compound & symmetry & case & theory & remark & hydrogen–carbon bond distance in the defect center [angstrom] & magnesium–hydrogen bond distance in the defect center [angstrom] & total spin magnetic moment [μB] \\
\hline
cubic carbon (C) & Fd-3m & H-Mg pair ($\mathrm{H_{i}}$–$\mathrm{Mg_{C}}$), charge 0, Cs symmetry & DFT (r2SCAN) & may depend on the cell's size and k-points & 1.042 & 1.567 & 1 \\